According to r²SCAN, Bi3Ti4O2 [P4/mmm, No. 123] (NM calculation) has a computed band gap of 0.00 eV.

According to r²SCAN, TaTiN2 [Cm, No. 8] has a bulk modulus of 286 GPa.

At the HSE06 level, MgB2C2 [R-3c, No. 167] shows a computed band gap of 1.27 eV.

According to r²SCAN, the (10-11) Ni2Co surface [R-3m, No. 166] has a surface energy of 2.30 J/m2.

According to r²SCAN, Ba4Sm2Cu5TaO14 [P4/mbm] (remark: 4f moments left out) has a net moment of 0.00 μB/atom.

According to r²SCAN, Mo2V2C3 [C2/m, No. 12] has a volume of 10.6 Å³/atom.

At the r2SCAN+rVV10 level, the (11-26) SbN9 surface [R-3, No. 148] shows a surface energy of 0.21 J/m2.

According to r2SCAN, against HSE06's band edges, H_i in Hf3NiS6 [P2_1/m, No. 11] has a defect's donor level, below the conduction-band bottom of 0.22 eV, a defect's deepest level, from the nearer band edge of 0.22 eV, a defect's acceptor level, above the valence-band top of 0.93 eV and a formation energy of interstitial H⁺ at the valence-band top of 0.78 eV.